Calculated properties

| Formula | Case | Method | Remark | Result |
|---|---|---|---|---|
| amorphous Ga-Zn oxide (Ga:Zn = 1:1) | O atom (of a hydroxyl; neighbours Zn at 1.95 Å (which has 3 O), Zn at 1.98 Å (4 O), Zn at 2.26 Å (5 O); H at 0.975 Å; 0.98 Å from the defect) at an O vacancy holding two H (charge +2; as one H on metal and a hydroxyl; the missing O was bonded to 2 Ga and 1 Zn; nearest metals Ga at 1.7 Å, Ga at 2.1 Å, Zn at 2.2 Å, Zn at 3.3 Å and Zn at 3.5 Å) | HSE06 on r2SCAN geometries | such values missed their lab check; a learned potential made the glass | C_Q(¹⁷O) -5.98 MHz; η (EFG) 0.71 |
| InGaZnO4 in the amorphous phase | O atom (bonded to 1 In, 1 Ga and 2 Zn at 1.88 to 2.14 Å), defect-free, melt-quenched sample 6 | r2SCAN with semicore states | such values missed their lab check; a learned potential made the glass | C_Q(¹⁷O) 2.22 MHz |
| amorphous mixed oxide of indium, gallium and zinc in the atomic proportions 2:1:1 | O atom (bonded to 2 In, 1 Ga and 1 Zn; 3.11 Å from the defect) at an O vacancy (charge +2; the missing O was bonded to 3 In and 1 Zn; nearest metals In at 2.1 Å, In at 2.4 Å, Zn at 2.5 Å, In at 2.8 Å and Zn at 3.1 Å) | LAK on r2SCAN geometries | such values missed their lab check; a learned potential made the glass; includes a lasting rearrangement of the glass; the sign means little, as η is near 1 | C_Q(¹⁷O) -1.94 MHz |
| amorphous mixed oxide of indium, gallium and zinc in the atomic proportions 1:3:2 | O atom (bonded to 2 In and 1 Ga at 1.87 to 2.22 Å), defect-free, melt-quenched sample 4 | LAK on r2SCAN geometries | such values missed their lab check; a learned potential made the glass | C_Q(¹⁷O) 5.28 MHz |
| amorphous mixed oxide of indium, gallium and zinc in the atomic proportions 2:1:2 | O atom (bonded to 2 In and 2 Zn at 2.02 to 2.14 Å), defect-free, melt-quenched sample 3 | HSE06 on r2SCAN geometries | such values missed their lab check; a learned potential made the glass | C_Q(¹⁷O) -1.55 MHz |
| amorphous In-Ga-Zn oxide (In:Ga:Zn = 3:1:2) | O atom (bonded to 3 In and 1 Ga at 1.97 to 2.18 Å), defect-free, quenched sample 6 | r2SCAN with semicore states | such values missed their lab check; a learned potential made the glass | C_Q(¹⁷O) -1.38 MHz |
| amorphous mixed oxide of indium, gallium and zinc in the atomic proportions 5:1:6 | O atom (bonded to 1 In and 3 Zn; 3.73 Å from the defect) at interstitial H (charge -1; as a hydroxyl; nearest metals Zn at 2.4 Å, Ga at 2.5 Å, Zn at 2.6 Å, In at 2.8 Å and In at 3.0 Å) | HSE06 on r2SCAN geometries | such values missed their lab check; a learned potential made the glass; it may ionize in a larger cell; metals trap two of the electrons, and in HSE06 such forms are almost never as stable as charge +1; the sign means little, as η is near 1 | C_Q(¹⁷O) -2.62 MHz |
| Ga2O3 in the amorphous phase | O atom (bonded to 3 Ga; 3.40 Å from the defect) at interstitial H (charge +1; as a hydroxyl; nearest metals Ga at 2.3 Å, Ga at 2.4 Å, Ga at 2.5 Å, Ga at 2.7 Å and Ga at 3.1 Å) | LAK on r2SCAN geometries | such values missed their lab check; a learned potential made the glass | C_Q(¹⁷O) 6.82 MHz |
| amorphous In-Zn oxide (In:Zn = 1:1) | O atom (bonded to 2 In and 1 Zn; 2.89 Å from the defect) at an O vacancy (charge +2; the missing O was bonded to 3 In and 1 Zn; nearest metals In at 2.1 Å, Zn at 2.5 Å, In at 2.6 Å, In at 2.6 Å and In at 3.5 Å) | LAK on r2SCAN geometries | such values missed their lab check; a learned potential made the glass; includes a lasting rearrangement of the glass | C_Q(¹⁷O) 5.46 MHz |
| amorphous In-Ga-Zn oxide (In:Ga:Zn = 4:2:3) | O atom (bonded to 2 In, 1 Ga and 1 Zn; 2.79 Å from the defect) at an O vacancy holding two H (charge +2; as one H on metal and a hydroxyl; the missing O was bonded to 4 In; nearest metals In at 2.1 Å, In at 2.3 Å, In at 2.6 Å, In at 2.6 Å and In at 3.3 Å) | r²SCAN | such values missed their lab check; a learned potential made the glass; the sign means little, as η is near 1 | C_Q(¹⁷O) -2.62 MHz; η (EFG) 0.91 |
| amorphous In-Ga-Zn oxide (In:Ga:Zn = 1:1:2) | O atom (bonded to 1 Ga and 2 Zn; 3.11 Å from the defect) at an O vacancy (charge 0; the missing O was bonded to 1 In, 1 Ga and 2 Zn; nearest metals Zn at 1.8 Å, Ga at 2.1 Å, In at 2.5 Å, Zn at 2.6 Å and Zn at 2.9 Å) | r²SCAN | such values missed their lab check; a learned potential made the glass | C_Q(¹⁷O) 4.38 MHz; η (EFG) 0.80 |
| amorphous In-Zn oxide (In:Zn = 1:3) | O atom (bonded to 1 In and 3 Zn; 2.66 Å from the defect) at an O vacancy holding two H (charge 0; as two H on metals; the missing O was bonded to 3 In and 1 Zn; nearest metals In at 2.1 Å, Zn at 2.1 Å, In at 2.2 Å, In at 2.6 Å and Zn at 2.9 Å) | HSE06 on r2SCAN geometries | such values missed their lab check; a learned potential made the glass | C_Q(¹⁷O) 3.85 MHz |
| amorphous mixed oxide of indium, gallium and zinc in the atomic proportions 3:1:1 | O atom (bonded to 3 In and 1 Ga; 2.91 Å from the defect) at interstitial H (charge -1; as a hydroxyl; nearest metals In at 2.4 Å, In at 2.5 Å, In at 2.9 Å, Ga at 2.9 Å and Ga at 3.3 Å) | LAK on r2SCAN geometries | such values missed their lab check; a learned potential made the glass; metals trap two of the electrons, and in HSE06 such forms are almost never as stable as charge +1 | C_Q(¹⁷O) -3.05 MHz |
| amorphous mixed oxide of indium, gallium and zinc in the atomic proportions 1:4:1 | O atom (bonded to 1 In, 2 Ga and 1 Zn; 3.21 Å from the defect) at interstitial H (charge -1; as H on metal; nearest metals Zn at 1.6 Å, Ga at 1.8 Å, Ga at 2.7 Å, Ga at 3.4 Å and Ga at 3.4 Å) | LAK on r2SCAN geometries | such values missed their lab check; a learned potential made the glass; usually not the lowest form at this charge | C_Q(¹⁷O) 2.66 MHz |
| amorphous mixed oxide of indium, gallium and zinc in the atomic proportions 2:3:1 | O atom (bonded to 1 In and 3 Ga at 1.94 to 2.20 Å), defect-free, melt-quenched sample 2 | HSE06 on r2SCAN geometries | such values missed their lab check; a learned potential made the glass | C_Q(¹⁷O) 2.15 MHz |
| amorphous mixed oxide of indium, gallium and zinc in the atomic proportions 2:1:3 | O atom (bonded to 2 In and 2 Zn; 2.38 Å from the defect) at an O vacancy (charge 0; the missing O was bonded to 2 In and 2 Zn; nearest metals Zn at 1.6 Å, In at 1.7 Å, In at 2.4 Å, Zn at 2.4 Å and Zn at 3.7 Å) | r²SCAN | such values missed their lab check; a learned potential made the glass | C_Q(¹⁷O) 2.52 MHz; η (EFG) 0.57 |
| amorphous mixed oxide of indium, gallium and zinc in the atomic proportions 10:1:1 | O atom (bonded to 2 In and 1 Zn at 1.93 to 2.08 Å), defect-free, melt-quenched sample 4 | r2SCAN with semicore states | such values missed their lab check; a learned potential made the glass | C_Q(¹⁷O) 4.76 MHz |
| a-GaZnO (Ga:Zn = 1:5) | O atom (bonded to 1 Ga and 3 Zn; 3.15 Å from the defect) at interstitial H (charge +1; as a hydroxyl; nearest metals Ga at 2.3 Å, Zn at 2.6 Å, Ga at 2.7 Å, Zn at 2.9 Å and Zn at 3.1 Å) | HSE06 on r2SCAN geometries | such values missed their lab check; a learned potential made the glass | C_Q(¹⁷O) 2.35 MHz |